Calculated properties

[PET-OMat-S (machine-learned potential)] CsAuHgSe2 in Cmme: formation energy per atom = -0.57 eV atom⁻¹
[r²SCAN+D3(BJ)] BaHOCl in P63mc: hole conductivity effective mass (directional harmonic mean) = 4.004 m_e
[DFT-r2SCAN] TiRhNi4 in F-43m: calculated band gap = 0.00 eV
[DFT-PBEsol] NaLiB2C2 in P-3m1, 1/1 superlattice (remark: doubtful): hole conductivity effective mass (directional harmonic mean) = 0.586 m_e
[MS1] Ba2Sr2SeSTe2 in Pmm2, 1 + 1 superlattice (remark: doubtful: it includes the strain energy of another functional's geometry): formation energy per atom = -2.04 eV atom⁻¹
[EAM (force field)] Fe2CoPdNi4 in P4/mmm, 1 + 1 superlattice: B_0 = 152 GPa
[DFT-PBEsol] TiPdAu in Cmme, 2 + 2 superlattice: volume = 15.8 Å³ per atom
[DFT-r2SCAN] La2NiPtCu4 in Pc, 2/2 superlattice: ρ_calc = 8.684 g cm⁻³, average nearest-neighbor distance ⟨d_NN⟩ = 2.548 Å, unit-cell parameter a = 5.441 Å, b-axis lattice constant = 8.446 Å, unit-cell edge length c = 7.318 Å, β angle of the conventional unit cell = 116.7 deg
[TASK] PbAt2, freestanding sheet, bilayer, one layer rotated by 180°, At directly above At: calculated direct gap E_g,dir = 3.399 eV
[r²SCAN+D3(BJ)] D022 NbPd3: electronic density of states near the Fermi level (within about 0.4 eV) = 0.466 states/eV per atom
[r²SCAN+rVV10] SnZnTeSe in P3m1: formation energy per atom = -0.34 eV atom⁻¹
[HISS] indium monochloride in Fm-3m: electron band mass = 0.31 m_e
[DFT-r2SCAN] Mn2Co2SiGe in P-6m2, 1/1 superlattice (remark: doubtful): formation energy per atom = -0.28 eV atom⁻¹
[PBEsol+DMFT] Cr2Co in Fd-3m: largest long-lived d-shell local moment in the paramagnetic state = 0.374 μB, highest instantaneous on-site magnetic moment of the d electrons = 1.905 μB, effective mass enhancement = 1.463
[DFT (LDA)] Sc3Hf in P21/m (remark: doubtful: it includes the strain energy of another functional's geometry): formation energy per atom = 0.06 eV atom⁻¹
[DFT-PBEsol] MgZnS2 in P3m1, 1/1 superlattice: volume = 20.9 Å³ per atom